According to r²SCAN+rVV10, ordered Ba₀.₅Ca₀.₅AgBi (P3̄m1, No. 164) has a reflectance at a wavelength of 450 nm of 49 %, a reflectance at a wavelength of 550 nm of 52 %, a reflectance at a wavelength of 633 nm of 49 % and a reflectance at a wavelength of 650 nm of 48 %.